With ωB97X-D3(BJ), we obtain for the product complex for the gas-phase ligand-exchange reaction Hf(CH$_{3}$O)$_{4}$ + Zn(C$_{2}$H$_{5}$)$_{2}$ → Hf(C$_{2}$H$_{5}$)(CH$_{3}$O)$_{3}$ + Zn(C$_{2}$H$_{5}$)(CH$_{3}$O) (spin multiplicity 1) a d(Zn–O) for the bond formed by the reaction of 1.94 Å and a Mayer bond order of the new Zn–O bond made by the reaction of 0.42.